DFT results

Compound & Symmetry & System & Theory & E_form [eV atom⁻¹] & expt. \\
\hline
ZnCu6Si & P-6m2 & - & r2SCAN meta-GGA & -0.07 & - \\
Ir2HfCa & Fm-3m & - & r2SCAN meta-GGA & -0.66 & - \\
TiHf2O6 & P2_1/c & - & r2SCAN meta-GGA & -3.62 & - \\
Ga3Ru & P4_2/mnm & - & r2SCAN meta-GGA & -0.40 & - \\
AlSc2Se & Cmcm & - & r2SCAN meta-GGA & -1.14 & - \\
Ti4SiC2 & Cmcm & - & r2SCAN meta-GGA & -0.88 & - \\
Gd7TmMo12O48 & Cm & - & r2SCAN meta-GGA & -2.70 & - \\
KBa7Sr8O16 & C2/m & - & r²SCAN0 & -2.68 & - \\
FeNi8Zn7O16 & R-3m & - & r²SCAN+U & -1.40 & - \\
In2Zn5S8 & C2 & - & r2SCAN meta-GGA & -0.89 & - \\
SnLa2Te & Cmcm & - & r2SCAN meta-GGA & -1.39 & - \\
InPt2Sr2 & C2/c & - & r²SCAN+rVV10 & -0.89 & - \\
Ti4BN2 & C2/m & - & r2SCAN meta-GGA & -1.36 & - \\
Ca2PtO4 & P-62m & - & HSE06 hybrid DFT & -1.99 & - \\
pyrochlore Ti2Y2O7 & - & - & HSE06 hybrid DFT & -3.50 & formation enthalpy = -3874 kJ/mol (298 K) \\
TcTa17Li18O36 & P3m1 & - & r2SCAN meta-GGA & -2.53 & - \\
SnCdLi2S4 & Pmn2_1 & - & r2SCAN meta-GGA & -1.02 & - \\
CaTl4Cl6 & R-3c & - & r²SCAN+rVV10 & -1.64 & - \\
In2SrO4 & Fd-3m & - & r2SCAN meta-GGA & -2.18 & - \\
Al3GaMn & Imma & - & r2SCAN meta-GGA & -0.08 & - \\
Al8Ga8SbAs8P7 & P1 & - & r²SCANh & -0.57 & - \\
Ga5Sm3O12 & Ia-3d & - & HSE06 hybrid DFT & -2.64 & - \\
Lu2Se & P6_3/mmc & non-spin-polarized & r2SCAN meta-GGA & -1.13 & - \\
GaRuO4 & P21/c & - & r2SCAN meta-GGA & -1.46 & - \\